First-principles data

compound  symmetry  system  method  remark  result  measured
intermetallic Ag₈Al₃  C2/m, #12  -  rev-vdW-DF2  -  density of states within about 0.4 eV of the Fermi energy 0.272 states/eV per atom  -
lanthanum copper germanide (LaCuGe₂)  Cmcm, #63  -  DFT (PBEsol)  -  cell volume per atom 19.6 Å³/atom  -
lanthanum rhodium silver antimonide (La₂Rh₄AgSb₃)  P4̄m2, #115  substitutional Ba on the La site, 1 in 8  r2SCAN+rVV10  -  density of states within about 0.4 eV of the Fermi energy 0.584 states/eV per atom  -
Bi₂O₉Si₃  P6₃/m, #176  substitutional Mg on the Bi site, 1 in 4  r2SCAN meta-GGA  doubtful: a missing or small moment may come from starting with too little spin, or none  substitution energy E_sub -0.27 eV  -
potassium copper hydride (KCuH₂)  I4̄2d, #122  neutral K vacancy, 32-atom cell  AM05  -  calculated widest DOS gap near the Fermi level EF 2.455 eV; calculated energy gap between occupied and unoccupied states 0.000 eV  -
intermetallic Mn₂FeCo  I4/mmm, #139  (1 0 0) facet, 5.2 Å film  DFT (PBEsol)  doubtful  electron work function 4.70 eV  -
Rb2NiBr5  I4mm  (100) surface, 18.6 Å film  HSE06 hybrid DFT  -  E_surf 0.10 J m-2  -
barium hafnium manganese oxide (Ba₃Hf₂MnO₉)  P3̄m1, #164  neutral Ba vacancy (site 2 of 2), 30-atom cell  BEEF-vdW  -  net spin magnetisation per cell 4.007 μ_B; largest atomic spin magnetic moment 2.394 μ_B  -
intermetallic LaRh₂Cu₄  I4/mmm, #139  neutral Rh-on-Cu antisite, 28-atom cell, from the pure elements  r2SCAN meta-GGA  -  E_f -0.26 eV  -
zirconium titanium nitride (Zr₅TiN₆)  P3̄m1, #164  neutral N vacancy (site 1 of 3), 36-atom cell  DFT (PBEsol)  -  density of states within about 0.4 eV of the Fermi energy 0.355 states/eV per atom  -
HfS₂TaTe₂  P3m1, #156  neutral S vacancy (next to 3 Ta), 24-atom cell  rVV10  -  density of states within about 0.4 eV of the Fermi energy 0.430 states/eV per atom  -
intermetallic PdCd  -  (110) slab, about 11 Å thick, with Ag for the outermost Cd  TM  doubtful  density of states within about 0.2 eV of the Fermi energy 0.323 states/eV per atom  -
intermetallic Ag₄Zn₃  I4/mmm, #139  (1 0 0) facet, 7.6 Å film  HISS  -  calculated E_gap 0.00 eV  -
intermetallic YHfZn₆  P6̄m2, #187  -  r2SCAN meta-GGA  -  cell volume per atom 16.8 Å³/atom  -
tetragonal BH₄K  -  (1 0 0) facet, 9.3 Å film  HISS  -  calculated minimum direct band gap 7.096 eV  -
ordered Mo₀.₅W₀.₅IrRh₃Ni₃  I4̄2m, #121  -  HSE06 hybrid DFT  doubtful: the cell isn't fully relaxed  magnetization M 0.60 μ_B/atom  -
rubidium manganese copper telluride (Rb₂MnCu₂Te₄)  -  (110) slab, about 8 Å thick (on the ordered crystal's own axes), with Se for the outermost Te  r2SCAN meta-GGA  -  calculated E_gap 0.00 eV  -
Cs₂H₂S₄Th  P1̄, #2  (1 1 0) facet, 13.1 Å film  r2SCAN+SOC  doubtful: it includes the strain energy of another functional's geometry  E_surf 0.36 J m-2  -
ordered AgInTe₁.₅S₀.₅  C2, #5  -  revTPSS  doubtful: it includes the strain energy of another functional's geometry  ΔEf -0.20 eV/atom  -
cadmium arsenide (CdAs₂)  I4₁22, #98  substitutional Nb on the Cd site, 1 in 8  r2SCAN meta-GGA  -  net spin magnetisation per cell 1.003 μ_B; largest atomic spin magnetic moment 0.769 μ_B  -
Al₂As₂GaP  Immm, #71  (0 0 1) facet, 11.3 Å film  optB88-vdW  -  electron work function 4.67 eV  -
molybdenum tin sulfide (MoSn₄S₁₀)  C2/m, #12  2D sheet, 2 layers  PBEsol+DMFT  -  maximum dynamically screened moment of a d shell in the paramagnetic state 1.393 μ_B; maximum equal-time d-shell moment 2.154 μ_B  -
AgCdHgAlS4  Ama2  -  DFT (PBEsol)  -  ΔEf -0.52 eV/atom  -
Cd4ZnS4Se  R3m  (11-20) surface, 4.1 Å film  HSE06 hybrid DFT  -  EA 3.46 eV  -
intermetallic BaAu₂  I4₁/amd, #141  (1 1 0) facet, 9.4 Å film  N12  doubtful  density of states within about 0.2 eV of the Fermi energy 0.365 states/eV per atom  -
ZrTi2Ru3  P4/mmm  (110) surface, 4.4 Å film  PET-MAD-S 1.6 (machine-learned potential)  -  E_surf 2.41 J m-2  -
intermetallic FeCo₄Al₅  P4/mmm, #123  (1 1 0) facet, 8.0 Å film  r2SCAN meta-GGA  doubtful  E_surf 2.20 J m-2  -
Ge₂O₇Sc₂  Fd3̄m, #227  -  HSE06 hybrid DFT  -  lowest photon energy hν with α ≥ 10 μm⁻¹ 6.332 eV; optical reflectivity at a wavelength of 589 nm 11.10 %; 589 nm refractive index 1.999; k at 589 nm 0.000; 193 nm refractive index 2.672; k at 193 nm 0.175  Ge2O7Sc2 (C2/m): refractive index = 1.847
B₂O₆Sr₃  R3̄c, #167  substitutional Si on the B site, 1 in 8  r2SCAN+D3(BJ)-ATM  -  calculated widest DOS gap near the Fermi level EF 2.504 eV; calculated energy gap between occupied and unoccupied states 1.728 eV  -
intermetallic Fe₂Co₃Ni₂  -  (100) slab, about 8 Å thick (on the ordered crystal's own axes), with Mn for the outermost Fe  HSEsol  -  magnetization M 2.10 μ_B/atom  -
MgAgCuIn  F-43m  (110) surface, 9.2 Å film  HSE06 hybrid DFT  doubtful: the cells may differ in a second way, such as a distortion that only some of them made, so their differences needn't come from the stated change  electron work function 4.15 eV  -
magnesium manganese oxide (Mg₃MnO₄)  I4/mmm, #139  (1 0 0) facet, 8.5 Å film  r2SCAN+rVV10  not the ground state  calculated E_gap 0.64 eV  -